Calculations on AsS3F (space group Pc) with PET-MAD-S 1.6+D3(BJ) (machine-learned potential) yield a formation enthalpy of -0.5 eV atom⁻¹.
Calculations on MgLa3N (space group Pmmm) with DFT-PBEsol yield a formation enthalpy of -0.6 eV atom⁻¹.
With MS0, we obtain for Ce2GeBr2 (space group P-3m1) (remark: doubtful: it includes the strain energy of another functional's geometry) a formation enthalpy of -1.5 eV atom⁻¹.
Calculations on Ti10Zn8GaGe (space group I4/mmm) with PET-MAD-S 1.6 (machine-learned potential) yield a formation enthalpy of -0.3 eV atom⁻¹.
With N12, we obtain for Fe6GaSi (space group P-6m2) a formation enthalpy of -0.3 eV atom⁻¹.
With DFT (r2SCAN), we obtain for ordered Sr0.5Ca0.5YO4 (space group Cm) a formation enthalpy of -2.6 eV atom⁻¹.
With PET-OMat-S+D3(BJ) (machine-learned potential), we obtain for Ba4PbSeI2 (space group P2/m) a formation enthalpy of -1.5 eV atom⁻¹.
Calculations on Pd3InSn2Sb6 (space group R-3) with MACE-MPA-0 (machine-learned potential) yield a formation enthalpy of -0.2 eV atom⁻¹.
Calculations on La4MnPdN4 (space group Cmmm) with DFT (r2SCAN) yield a formation enthalpy of -1.3 eV atom⁻¹.
Calculations on CuPbMg2O4 (space group Pmm2) with r²SCAN+rVV10 yield a formation enthalpy of -1.7 eV atom⁻¹.
Calculations on HfScCu2Si2 (space group P21/m) with DFT (r2SCAN) yield a formation enthalpy of -0.7 eV atom⁻¹.
Calculations on LuWN3 (space group C2/m) with DFT (r2SCAN) yield a formation enthalpy of -1.2 eV atom⁻¹.
Calculations on B7N3P3As (space group Imm2) with DFT-PBEsol yield a formation enthalpy of -0.3 eV atom⁻¹.
With DFT (LDA), we obtain for Ru2V2CN3 (space group Cmmm) (remark: doubtful: it includes the strain energy of another functional's geometry) a formation enthalpy of -0.4 eV atom⁻¹.
Calculations on Fe3Ni4 (space group R3) with hybrid DFT (HSE06) (remark: doubtful: it includes the strain energy of another functional's geometry) yield a formation enthalpy of -0.1 eV atom⁻¹.
Calculations on FeMnPtAu5 (space group Pmm2) with MS-PBEl (remark: doubtful: it includes the strain energy of another functional's geometry) yield a formation enthalpy of -0.1 eV atom⁻¹.
With hybrid DFT (HSE06), we obtain for CaMgTi2O6 (space group Pmn21) (remark: doubtful: it includes the strain energy of another functional's geometry) a formation enthalpy of -3.2 eV atom⁻¹.
With rev-vdW-DF2, we obtain for ordered AuGaSe1.75Te0.25 (space group P3m1) a formation enthalpy of -0.1 eV atom⁻¹.
With SevenNet-0 (machine-learned potential), we obtain for Zr2Ag2In3Sn (space group Fmmm) a formation enthalpy of -0.2 eV atom⁻¹.
With MACE-MPA-0 (machine-learned potential), we obtain for Fe4As3PSe4 (space group P-1) (ordered P-1 structure with 40% unlike-atom pairs) a formation enthalpy of -0.3 eV atom⁻¹.
With TM, we obtain for C2H8Cl2N4O2Zn (space group P-1) (remark: doubtful: it includes the strain energy of another functional's geometry) a formation enthalpy of -0.6 eV atom⁻¹.
With revTPSS, we obtain for Au4Zn2Al (space group I4/mmm) (remark: doubtful: it includes the strain energy of another functional's geometry) a formation enthalpy of -0.2 eV atom⁻¹.
With hybrid DFT (HSE06), we obtain for In2Al2NAs3 (space group P3m1) (remark: doubtful: it includes the strain energy of another functional's geometry) a formation enthalpy of -0.3 eV atom⁻¹.
With GAM, we obtain for ordered In0.2Ga0.8As0.8Sb0.2 (space group Cm) (remark: doubtful: it includes the strain energy of another functional's geometry) a formation enthalpy of -0.2 eV atom⁻¹.
Calculations on Pb3Hg2S5 (space group R3m) with TM (remark: doubtful: it includes the strain energy of another functional's geometry) yield a formation enthalpy of -0.4 eV atom⁻¹.
With MACE-MPA-0 (machine-learned potential), we obtain for Sc2Se (space group P-3m1) (remark: doubtful: it includes the strain energy of another functional's geometry) a formation enthalpy of -1.0 eV atom⁻¹.
Calculations on Y5Ti3N8 (space group R-3m) (C2/m order with 50% unlike pairs) with r²SCAN+SOC (remark: doubtful: it includes the strain energy of another functional's geometry) yield a formation enthalpy of -1.8 eV atom⁻¹.
Calculations on Hf3NiCo2 (space group P-3m1) with DFT (r2SCAN) (remark: doubtful: it includes the strain energy of another functional's geometry) yield a formation enthalpy of -0.4 eV atom⁻¹.
With DFT (r2SCAN), we obtain for Li5PTe (space group P4/mmm) a formation enthalpy of -0.9 eV atom⁻¹.
Calculations on gold monosulfide (space group P21/c) with PBEsol+D3(BJ) yield a formation enthalpy of -0.1 eV atom⁻¹.
With MS-PBEl, we obtain for Ga7P5As2 (space group I-4m2) (remark: doubtful: it includes the strain energy of another functional's geometry) a formation enthalpy of -0.4 eV atom⁻¹.
With r²SCAN+D3(BJ), we obtain for antimony(V) chloride (space group P21/c) a formation enthalpy of -0.9 eV atom⁻¹.